DFT results

## Ga4TeSeS2, two-dimensional structure
LAK results
remark: doubtful
electron affinity: 4.07 eV

## Sn5S9Se, two-dimensional structure, in-plane ε_xx = ε_yy = +3%
DFT-PBE results
remark: doubtful
electron affinity: 5.32 eV

## In5GaSe6 (indium gallium selenide), two-dimensional structure
DFT-PBE results
remark: doubtful
electron affinity: 4.26 eV

## SnZrSSe3, two-dimensional structure
DFT-HSE06 results
electron affinity: 5.94 eV

## yttrium oxide bromide, two-dimensional structure
rev-vdW-DF2 results
electron affinity: 2.77 eV

## GeSe, sheet
DFT-PBE results
electron affinity: 3.57 eV

## thallium gallium ditelluride, two-dimensional structure
HSE06@PBE results
remark: doubtful
electron affinity: 3.77 eV

## Cr4S3OBr4, two-dimensional structure, in-plane ε_xx = ε_yy = +2%
DFT (LDA) results
remark: doubtful
electron affinity: 5.61 eV